Compound; Case; Theory; Remark; Solute segregation energy, referenced to a substitutional site in bulk CoSi2 (negative values favour segregation) [eV]
Mo substituting for Si at the coincidence interface of Si-terminated CoSi2(111) with Ta-terminated WC-type TaN(0001); substituting for Si 2.4 Å from the interface plane, one solute atom per 0.86 nm², matched at 7:12 surface cells, rotated by 10.9°, TaN strained by -2.2% and -2.2%; r²SCAN; "not checked against measurements; an idealized interface, with no sites tried inside the TaN; may depend strongly on the coverage"; -0.15